{"formula": "CaMnIrGe₂", "sg": "I4̄m2", "xc": "hybrid DFT (HSE06)", "DOS within ~0.2 eV of E_F [states/eV per atom]": 0.346, "spin polarization near the Fermi level [%]": 15.94, "highest spin moment of any atom [μ_B]": 3.910}
{"formula": "WPt5Cu4", "sg": "P4/mmm", "case": "(110) surface, 7.8 Å film", "xc": "BEEF-vdW", "DOS within ~0.2 eV of E_F [states/eV per atom]": 0.642}
{"formula": "D022 VPt3", "sg": "I4/mmm", "case": "(100) surface, 3.8 Å film", "xc": "vdW-DF-cx", "DOS within ~0.2 eV of E_F [states/eV per atom]": 1.159, "spin polarization near the Fermi level [%]": 27.54, "highest spin moment of any atom [μ_B]": 0.730}
{"formula": "NbTi2SiC4", "sg": "P3m1", "case": "(11-20) surface, 4.9 Å film", "xc": "hybrid DFT (HSE06)", "DOS within ~0.2 eV of E_F [states/eV per atom]": 0.173}
{"formula": "Pd₄NiAl₅", "sg": "P4/mmm", "case": "(110) surface plane, 6.3 Å film", "xc": "hybrid DFT (HSE06)", "DOS within ~0.2 eV of E_F [states/eV per atom]": 0.322}
{"formula": "CaAu₂Zn₅", "sg": "Immm", "xc": "vdW-DF-C09", "DOS within ~0.2 eV of E_F [states/eV per atom]": 0.375}
{"formula": "CaZn₃Al", "sg": "I4mm", "case": "(100) surface plane, 4.2 Å film", "xc": "hybrid DFT (HSE06)", "DOS within ~0.2 eV of E_F [states/eV per atom]": 0.443}
{"formula": "ordered In₀.₅Al₀.₅S", "sg": "C2/m", "xc": "HLE17", "DOS within ~0.2 eV of E_F [states/eV per atom]": 0.067}
{"formula": "Si2C", "sg": "P2/m", "case": "(110) surface, 7.7 Å film", "xc": "DFT (r2SCAN)", "DOS within ~0.2 eV of E_F [states/eV per atom]": 0.188}
{"formula": "PdPtSb₂", "sg": "P3̄m1", "case": "(101̄0) surface plane, 7.1 Å film", "xc": "hybrid DFT (HSE06)", "DOS within ~0.2 eV of E_F [states/eV per atom]": 0.566}
{"formula": "Y₆Al₂C", "case": "thin film exposing the (111) face, about 11 Å thick (on the ordered crystal's own axes)", "xc": "optPBE-vdW", "DOS within ~0.2 eV of E_F [states/eV per atom]": 0.733}
{"formula": "HfCoNiGa", "sg": "F4̄3m", "case": "(110) surface plane, 8.5 Å film", "xc": "DFT-PBEsol", "DOS within ~0.2 eV of E_F [states/eV per atom]": 0.810, "highest spin moment of any atom [μ_B]": 0.000}
{"formula": "TiNb2Mo3", "sg": "Cmm2", "xc": "MS-B86bl", "DOS within ~0.2 eV of E_F [states/eV per atom]": 0.993}
{"formula": "Ta₄W₃Mo₄", "sg": "C2/m", "case": "(110) surface plane, 4.4 Å film", "xc": "hybrid DFT (HSE06)", "DOS within ~0.2 eV of E_F [states/eV per atom]": 0.696}
{"formula": "ScZr8", "sg": "I4/mmm", "case": "(001) surface, 4.4 Å film", "xc": "hybrid DFT (HSE06)", "remark": "doubtful", "DOS within ~0.2 eV of E_F [states/eV per atom]": 1.117}
{"formula": "Zr₃Fe", "sg": "P4/mmm", "xc": "hybrid DFT (HSE06)", "DOS within ~0.2 eV of E_F [states/eV per atom]": 0.817, "spin polarization near the Fermi level [%]": 2.81, "highest spin moment of any atom [μ_B]": 1.980}
{"formula": "MgZrPtAg", "sg": "F4̄3m", "case": "(110) surface plane, 4.6 Å film", "xc": "DFT-PBEsol", "DOS within ~0.2 eV of E_F [states/eV per atom]": 0.890}
{"formula": "Rh₄Ni₅", "case": "thin film exposing the (100) face, about 8 Å thick ({110} on the underlying cubic axes), with Fe for the outermost Ni", "xc": "DFT-PBEsol", "DOS within ~0.2 eV of E_F [states/eV per atom]": 1.582, "spin polarization near the Fermi level [%]": -15.90, "highest spin moment of any atom [μ_B]": 3.086}
{"formula": "ZrMoSi", "sg": "Pnma", "case": "(100) surface plane, 6.9 Å film", "xc": "DFT (r2SCAN)", "DOS within ~0.2 eV of E_F [states/eV per atom]": 0.753}
{"formula": "ordered Ta₀.₈Nb₀.₂Mo", "sg": "P4/mmm", "case": "(110) surface plane, 9.0 Å film", "xc": "TASK", "remark": "doubtful", "DOS within ~0.2 eV of E_F [states/eV per atom]": 0.669}
{"formula": "CoNi₅", "sg": "P4/mmm", "xc": "hybrid DFT (HSE06)", "DOS within ~0.2 eV of E_F [states/eV per atom]": 0.436, "spin polarization near the Fermi level [%]": -54.38, "highest spin moment of any atom [μ_B]": 2.129}
{"formula": "BaGaAl", "sg": "P6̄m2", "case": "(112̄0) surface plane, 4.4 Å film", "xc": "PBEsol+D3(BJ)", "remark": "doubtful", "DOS within ~0.2 eV of E_F [states/eV per atom]": 0.552}
{"formula": "La3Rh2CuIn3", "sg": "P-62m", "case": "(10-10) surface, 6.5 Å film", "xc": "DFT-PBEsol", "DOS within ~0.2 eV of E_F [states/eV per atom]": 0.697}
{"formula": "Fe₃AlSi₂", "sg": "P4/mmm", "case": "(110) surface plane, 3.9 Å film", "xc": "hybrid DFT (HSE06)", "DOS within ~0.2 eV of E_F [states/eV per atom]": 0.317, "spin polarization near the Fermi level [%]": -21.14, "highest spin moment of any atom [μ_B]": 2.813}